Simulation summary

Formula & Space group & System & Method & Remark & Result \\
\hline
a-Al$_2$O$_3$ (7.2 OH/nm²) & - & loss peak (mostly the bend of OH bonded to two Al) in the infrared difference spectrum (after less before, reacting groups only, field normal to the surface, 20 cm-1 line width) of the step O-H* + HfCl4 → O-HfCl3* + HCl, simulation cell of 1.1 nm² & r2SCAN+rVV10 & such values missed their lab check in r2SCAN+rVV10; one small patch, and a learned potential made the glass; other bonds also changed, which the equation doesn't show; the product may have lower forms & harmonic frequency 1096 cm^-1 \\
amorphous In-Ga-Zn oxide (In:Ga:Zn = 4:2:3) & - & Zn atom (bonded to 3 O; to 5 O without the defect; 1.95 Å from the defect) at an O vacancy holding one H (charge -1; as H on metal; the missing O was bonded to 1 In, 1 Ga and 2 Zn; nearest metals Ga at 1.7 Å, Zn at 1.9 Å, Zn at 1.9 Å, In at 2.6 Å and Ga at 3.2 Å) & DFT-r2SCAN & such values missed their lab check; a learned potential made the glass; metals trap two of the electrons, and in HSE06 such forms are almost never as stable as charge +1 & C_Q(⁶⁷Zn) 16.3 MHz; electric field gradient asymmetry parameter 0.27 \\
ZB InP & - & (N$_\text{P}$ + Si$_\text{In}$) complex, charge +1, atom: P with 1 Si at 2.34 Å and 3 In at 2.61 to 2.66 Å, 2.3 Å from the defect & r2SCAN ΔSCF & such values missed their lab check, which had only other elements; one k-point can split like atoms by about 0.3 eV & P 2p core-electron binding energy shift (ΔCEBE) relative to the pristine lattice 0.58 eV; initial-state component of the phosphorus 2p XPS chemical shift, referenced to the defect-free host 0.58 eV; ΔE$_B$(P 2p) due to final-state effects (vs. the pristine host) 0.00 eV \\
monoclinic ZrO$_2$ & P2$_1$/c, monoclinic & Ni$_\text{Zr}$ defect, charge 0, spin 1, about C1 symmetry, nucleus: Ni with 6 O at 1.86 to 2.18 Å, part of the defect and with the most spin & PBEsol on HSE06 geometries & transition-metal guests' couplings missed their lab check; a lower, rearranged state exists; not a gapped ground state in this method; much of the isotropic part may be the PAW potential's error; the orbital term is left out, and may be large & isotropic ⁶¹Ni hyperfine interaction 25.9 MHz \\
polar orthorhombic (Pca21) ZrO$_2$ with Mg on 6.25% of the cation sites and compensating vacancies on 3.12% of the O sites & - & Zr$_{30}$Mg$_2$O$_{62}$ SQS supercell, one configuration, matched to the polar phase's (111) plane at 0% biaxial strain, own lowest-energy orientation & r2SCAN+rVV10 & not checked against measurements & calculated E$_g$ (counting any defect levels) 4.21 eV \\
amorphous In-Zn mixed oxide with a molar In-to-Zn ratio of 1:3 & - & Zn atom (with a share of the trapped electrons; neighbours O at 1.97, 2.19 and 2.20 Å; nearest metal Zn at 2.45 Å; 2.84 Å from the defect) at interstitial H (charge -1; as a hydroxyl; nearest metals Zn at 2.5 Å, Zn at 2.6 Å, Zn at 2.7 Å, Zn at 2.7 Å and Zn at 2.8 Å) & LAK ΔSCF on r2SCAN geometries & not checked against measurements; a learned potential made the glass; it may ionize in a larger cell; metals trap two of the electrons, and in HSE06 such forms are almost never as stable as charge +1; includes a lasting rearrangement of the glass; without the cell's charged background, about 0.2 eV higher per unit of positive charge & core-electron binding energy shift ΔCEBE of Zn 2p from the Zn mean in the defect-free film 0.38 eV \\
OCH$_3$-terminated α-cristobalite SiO$_2$(101) at 4.9 OCH$_3$ nm⁻² & - & etch step (*O)3Si(OCH3) + HF(g) + HF(g) → (*O)2SiF(OCH3) + *OH + HF(g) (HF breaking the Si-O back bond, with a second HF as the proton's relay), in-plane cell area of 1.63 nm² & RPBE//r2SCAN+rVV10 & r2SCAN+rVV10 missed its lab check on barriers & E$_{act}$ (adsorbed reactants → TS) 1.43 eV; energy of the transition state with respect to the infinitely separated reactants 0.95 eV; reverse barrier from the adsorbed products -0.12 eV \\
amorphous In-Zn mixed oxide with a molar In-to-Zn ratio of 5:1 & - & Zn atom (bonded to 5 O at 2.01 to 2.35 Å), pristine, quenched model 4 & r2SCAN with semicore states & such values missed their lab check; a learned potential made the glass & C_Q(⁶⁷Zn) 29.6 MHz \\
anatase TiO2 with 1 In for Ti and 1 P for Ti in 16 formula units & - & lowest arrangement found, stress-free & DFT (LDA) & the same calculation in r2SCAN+rVV10 missed its lab check; these methods wrongly put other TiO2 phases below rutile & ΔE vs. rutile -19.0 meV per formula unit \\
tantalum nitride Ta$_2$N & P$\bar{3}$m1, trigonal & substrate-free layer, 1.24 nm thick, parallel to the (10$\bar{1}$0) plane, 14 atomic layers, symmetric Ta termination, as-cut d$_{12}$ = 0.89 Å to the subsurface Ta layer, T = 300 K, I ∥ [1$\bar{2}$10] & PBEsol on rescaled r2SCAN geometries & not checked against measurements; functionals differ widely on its moments & conductance per unit width in the ballistic limit (Fermi energy shifted by -0.2 eV) 9.69 G₀/nm; conductance per unit width in the ballistic limit (Fermi energy shifted by -0.1 eV) 9.62 G₀/nm; conductance per unit width in the ballistic limit (Fermi energy shifted by +0.1 eV) 9.60 G₀/nm; conductance per unit width in the ballistic limit (Fermi energy shifted by +0.2 eV) 9.54 G₀/nm \\
α-Ga$_2$O$_3$ (R-3c) doped with Sn on 1.56% of the Ga sites (6.5×10²⁰ cm⁻³) & - & periodically doped with neutral impurities, r2SCAN cell parameters from before doping, excluding SOC & TASK on r2SCAN geometries & not checked against measurements & E$_F$ − E$_C$ (rigid-band approximation, undoped host at the same electron concentration) 0.822 eV; rigid-band density of states at the Fermi level of the undoped host at the same electron concentration 1.4e+21 per eV per cm³ \\
(2×1)-reconstructed Si(001) slab with the remaining surface sites capped by H atoms & - & reaction SnH3* + H* → SnH2* + H2(g) (elimination from an adsorbed fragment; the group's H leaves with the other site's H) at the two atoms of one dimer (Si-SnH3 and Si-H), simulation cell of area 2.36 nm² & r2SCAN+rVV10 & not checked against measurements; the path's product lies well above the lowest & reaction energy ΔE with the products at infinite separation 2.01 eV \\
cleavage of adsorbed N$_2$H$_4$ into 2 surface-bound NH$_2$ fragments on the (111) surface of iridium already carrying 3.1 acetylacetonate groups per square nanometer & - & 1.61 nm² cell, acac: acetylacetonate & optB88-vdW//rev-vdW-DF2 & the same calculation in rev-vdW-DF2 missed its lab check on clean surfaces' barriers; the layer has a lower arrangement that the search missed; the search may have missed a lower arrangement of the layer; any barrier to entering the layer is left out & transition-state energy relative to the gas-phase reactant -0.86 eV \\
amorphous Si$_3$N$_4$ surface terminated with 4.3 NH$_2$ and 4.3 NH per nm² & - & etch step (*N)Si(OH)3 + H2O(g) → *NH + Si(OH)4(g) (H2O breaking the last Si-N back bond, with a neighbouring group of the surface as the proton's relay; once the site has reacted with 2 H2O), initial d(Si-O) = 1.63, 1.64, 1.64 Å and d(Si-N) = 1.71 Å at the reacting Si, 1.71 Å bond broken, cell area 1.16 nm² & r2SCAN+rVV10 & its edge-sharing tetrahedra may be unusually reactive; one patch of a glass that a learned potential made; one site of one small amorphous model; the surface is metastable, as it has a lower form & highest occupied energy level of the slab relative to vacuum after the reaction step and removal of any gaseous product -4.41 eV; slab LUMO energy vs. vacuum after reaction, with any gas-phase product removed -0.75 eV; Δμ per cell along the outward normal (final minus initial surface, any gaseous product removed) 0.41 e Å \\
diffusion of the interstitial N along the coincidence interface of tetragonal WSi2(110) with Ta-terminated WC-type TaN(0001) & - & domain-matched at 4:9 surface unit cells, 0.2° twist, TaN carrying strains of 3.1% and 2.3% & DFT-r2SCAN & this method missed its lab check; an idealized interface & segregation energy relative to the same defect in bulk WSi$_2$ (negative = favourable) -4.47 eV \\
ordered Hf$_{0.5}$Zr$_{0.5}$O$_2$ & Pc, monoclinic & (Al$_\text{Hf}$ + Ta$_\text{Hf}$) complex, ordered phase of the alloy, minimum-energy defect configuration at each q & DFT-HSE06 & the supercell may bias an open shell's anisotropy; it may have changed its form; not checked against measurements & E$_{form}$(ε$_{biax}$ = -2%) − E$_{form}$(ε$_{biax}$ = 0), (001) plane, q = -1, E$_F$ = E$_V$ -234 meV \\
amorphous In-Ga mixed oxide with a molar In-to-Ga ratio of 2:1 & - & O atom (bonded to 3 In; 3.31 Å from the defect) at an O vacancy holding one H (charge +1; as H on metal; the missing O was bonded to 1 In and 2 Ga; nearest metals In at 1.6 Å, Ga at 1.9 Å, Ga at 3.2 Å, In at 3.2 Å and Ga at 3.3 Å) & HSE06 on r2SCAN geometries & such values missed their lab check; a learned potential made the glass; includes a lasting rearrangement of the glass & C_Q (e²qQ/h) of ¹⁷O 5.50 MHz \\
H diffusion into the W(100) surface & - & 1.2 × 10¹⁴ H atoms/cm², from the preferred adsorption site to the preferred site up to 2.15 Å below the surface & r2SCAN+rVV10 on rescaled rev-vdW-DF2 geometries & the same calculation in rev-vdW-DF2 missed its lab check & energy barrier for the entire pathway, neglecting zero-point vibrational energy 1.74 eV \\
gas-phase proton-transfer reaction SiBr$_2$(NH$_2$)$_2$ + NH$_3$ → SiBr(NH$_2$)$_3$ + HBr & - & - & PBE0-D3(BJ)//ωB97X-D3(BJ) & - & enthalpy change from reactants to products at 298 K 30.0 kJ/mol \\
Cu & Fm$\bar{3}$m, cubic & brittle cleavage along a (100) sheet of Ru solutes occupying Cu lattice sites, ruthenium sheet concentration 3.92/nm², equivalent to 1 in every 4 primitive planar cells, neutral supercell, split at an interlayer distance of 1.79 Å & DFT-r2SCAN & - & rigid decohesion energy at an opening of 2.2 Å 3.498 J m⁻²; rigid separation energy in the large-separation limit 3.845 J m⁻² \\
the reaction NbCl5* → NbCl4* + Cl* on Si-terminated NbSi2(10-12) precovered with 7.8 Cl per nm² & - & 1.53 nm² cell & RPBE//rev-vdW-DF2 & the layer has a lower arrangement that the search missed; the saddle has no imaginary mode on a rigid slab; the surface itself rearranges; the layer rearranges into a higher form than its reference, and a lower one may exist & transition-state energy relative to the gas-phase reactant 5.21 eV \\
amorphous InGaZnO_x (In/Ga/Zn molar ratio 1/4/1) & - & O atom (bonded to 1 Ga and 2 Zn; 2.08 Å from the defect) at an O vacancy (charge 0; the missing O was bonded to 3 Ga; nearest metals Ga at 2.2 Å, Ga at 2.3 Å, Ga at 2.3 Å, Zn at 2.8 Å and Ga at 3.1 Å) & HSE06 on r2SCAN geometries & such values missed their lab check; a learned potential made the glass; includes a lasting rearrangement of the glass & C_Q (e²qQ/h) of ¹⁷O 5.59 MHz \\
Rh interstitial in amorphous SiBCN with an H content of 8% & - & net charge +1, mean of per-cell minimum-energy sites & DFT-r2SCAN & the glass is a bond-switching model; the guest binds to a flaw of the glass in some cells; charge or spin leaves the guest in some cells; an electronic state is unsure & Bader charge on the Rh atom -0.25 e; net magnetic moment (spin) 0.0 μ_B \\
amorphous InGaZnO$_4$ generated with a cooling rate of 270 K/ps & - & In atom (bonded to 6 O; 3.97 Å from the defect) at an O vacancy holding one H (charge -1; as H on metal; the missing O was bonded to 1 In, 1 Ga and 2 Zn; nearest metals Ga at 1.7 Å, Zn at 1.9 Å, In at 2.1 Å, Zn at 2.2 Å and Zn at 3.4 Å) & LAK on r2SCAN geometries & such values missed their lab check, which had only other elements; a learned potential made the glass; metals trap two of the electrons, and in HSE06 such forms are almost never as stable as charge +1 & QCC C_Q for In-115 -215 MHz \\